First-principles data

SOGGA predicts that a two-dimensional structure of ZrTe2 (space group P6_3mc, #186) (3L) has a density of states within about 0.2 eV of the Fermi level of 0.331 states/eV per atom. Stillinger-Weber (force field) predicts that Cd5ZnSe3TeS2 (space group Pm, #6) has a shear modulus (Hill average) of 31.38 GPa, a Young's modulus (Hill average) of 79.55 GPa, a highest zone-centre vibration of the computed cell of 398.5 cm⁻¹, an energy of mixing from ZnCd5Se3Te3 and ZnCd5Se3S3 in the Pm structure of 14.77 meV/atom, a Poisson's ratio (Hill average) of 0.267 and a longitudinal speed of sound in a polycrystal of 4.254 km/s. Experiment gives the (001) surface of Al (Fm-3m) a work function of 4.41 eV (fcc, (001) face). DFT (PBEsol) predicts that the Al(001) surface (space group Fm-3m, #225) (d_slab = 10.0 Å) has a work function of 4.3 eV. optPBE-vdW gives the BiZnFr(11-20) surface (space group P-6m2, #187) (d_slab = 11.7 Å) (remark: doubtful: it includes the strain energy of another functional's geometry) a surface energy of 0.3 J/m2. hybrid DFT (HSE06) predicts that the PdRuSc2(110) surface (space group P4/mmm, #123) (d_slab = 9.1 Å) has a theoretical band gap of 0.0 eV. r2SCAN+rVV10 gives neutral interstitial manganese in MnAt2 (space group C2/m, #12) (36-atom cell, Mn-rich growth conditions) a formation energy of 2.4 eV. TASK predicts that substitutional bismuth on the titanium site in lithium niobate-type TiMgO3 (1-in-8 replacement) has a net spin moment of the cell of 1 μB and a largest spin moment on one atom of 0.175 μB. r2SCAN+D3(BJ)-ATM predicts that substitutional oxygen on the nitrogen site in a sheet of AlB2N3 (8.33% O-doped) has an ionization energy of 2.2 eV. DFT (r2SCAN) predicts that the (11-20) surface of Al2PSb (space group R3m) (4.1 Å film) has an ionization energy of 5.8 eV. DFT (LDA) predicts that the In5YCa4(110) surface (space group P4/mmm, #123) (d_slab = 5.4 Å) (remark: doubtful: it includes the strain energy of another functional's geometry) has a surface energy of 0.9 J/m2. DFT (r2SCAN) predicts that substitutional platinum on the silicon site in Mn5Si3-type Nb5Si3 (1-in-12 replacement) has a density of states within about 0.4 eV of the Fermi level of 0.641 states/eV per atom. N12 predicts that the Nb4Ti(100) surface (space group C2/m, #12) (d_slab = 13.4 Å) (remark: doubtful: it includes the strain energy of another functional's geometry) has a surface energy of 2.7 J/m2.